When a Hf3Pt electrode on amorphous SiO2 is calculated with r2SCAN with HSE06 band edges (remark: a learned potential made the glass; doubtful), the p-type barrier height is 5.535 eV. When PtGe/6H-SiC(000-1) is calculated with DFT (r2SCAN), the specific interfacial energy is 1.25 J m⁻². We ran r2SCAN+rVV10 on F-43m InSb(110) on P21/c Ca3WO6(010) and found that its work per unit area to separate the interface into two free surfaces is 0.60 J m⁻², its minimum interfacial distance is 2.04 angstrom and its interfacial dipole shift is 0.67 eV. We ran r2SCAN+rVV10 on Pnma TiSi(210)/Pna21 BeSiN2(010) and found that its minimum interfacial distance is 2.02 angstrom and its interfacial dipole shift is -0.08 eV. We ran r2SCAN+rVV10 on Pm-3m Ca3SnO(110)/P42/mmc PtS(101) and found that its work per unit area to separate the interface into two free surfaces is 1.68 J m⁻², its minimum interfacial distance is 2.70 angstrom and its interfacial dipole shift is -3.11 eV. We ran a dielectric-dependent hybrid+SOC on the KNbO3–La0.5Bi0.5Al0.25In0.75O3 heterointerface, (001) orientation, at the in-plane lattice constant of La0.5Bi0.5Al0.25In0.75O3 (remark: this method failed a lab check: barrier for electrons) and found that its conduction band offset (La0.5Bi0.5Al0.25In0.75O3 relative to KNbO3) is 1.585 eV. We ran r2SCAN+rVV10 on P213 CoSi(110)/P6/mmm TaB2(10-11) and found that its work per unit area to separate the interface into two free surfaces is 2.45 J m⁻², its minimum interfacial distance is 1.98 angstrom and its work function difference (CoSi minus TaB2) is 0.55 eV. When Ru2Si/Si(110), with Be segregation is calculated with r2SCAN with HSE06 band edges (remark: this method failed its lab check), the n-type barrier height is 0.55 eV and the p-type barrier height is 0.57 eV.